{"compound": "gaseous SbCl3(thf)", "system": "name: trichloro(tetrahydrofuran)antimony", "method": "binary-encounter-Bethe (BEB) theory on Hartree-Fock orbitals with an ωB97M-V threshold", "remark": "not checked against measurements", "total electron-impact ionization cross section at 10 eV [Å²]": 0.0233, "total electron-impact ionization cross section at 12 eV [Å²]": 0.386, "total electron-impact ionization cross section at 15 eV [Å²]": 2.69, "total electron-impact ionization cross section at 20 eV [Å²]": 8.06, "total electron-impact ionization cross section at 30 eV [Å²]": 15.9, "total electron-impact ionization cross section at 50 eV [Å²]": 22.5}